cubic GeTe(111) on an InSe(0001) (P-6m2) substrate was studied in r2SCAN+rVV10, where its work of separation equals 0.341 J/m2, its d_min (film–substrate) equals 3.32 Å and its interfacial dipole energy equals -0.0706 eV.
Within r2SCAN with HSE06 band edges, the Pt3Cr–amorphous HfO2 interface (remark: a learned potential made the glass; doubtful) is found to have a ΦBp of 3.08 eV.
P41212 MgAs4(100) on I4/mmm Sr3Ti2O7(001), fit 2 was studied in r2SCAN+rVV10 with HSE06 band edges, where its valence-band offset (film minus the substrate) equals 0.911 eV and its conduction-band offset (film minus the substrate) equals -1.14 eV.
Within r2SCAN+rVV10 with HSE06 band edges, P4/nmm LiOH(001) on P-3m1 CaMg2Bi2(0001) is found to have a valence-band offset (film minus the substrate) of -5.66 eV and a conduction-band offset (film minus the substrate) of -0.0449 eV.
an InGaSb (In fraction 0.5625)/In0.875Al0.125As0.875Sb0.125 heterostructure on a (001) Al0.75Ga0.25Sb substrate was studied in HSE06+SOC, where its conduction-band offset (second layer minus the first layer) equals -0.592 eV, its valence-band offset (first layer minus the second layer) equals 0.638 eV, its computed bandgap of the first layer equals 0.245 eV and its computed bandgap of the second layer equals 0.291 eV.
Within r2SCAN+rVV10 with HSE06 band edges, Nb(100) on a HfGeO4(001) substrate (remark: this method failed a lab check: a barrier's change between two metals on one substrate) is found to have a ΦBn of 1.31 eV and a ΦBp of 4.93 eV.
calcite-type CrBO3 was studied in r2SCAN meta-GGA, where its magnetic moment equals 0.00 Bohr magnetons per atom.
Zr6NiGa2 [P-62m, No. 189] was studied in r2SCAN meta-GGA, where its modulus of rigidity equals 56 GPa and its modulus of elasticity equals 143 GPa.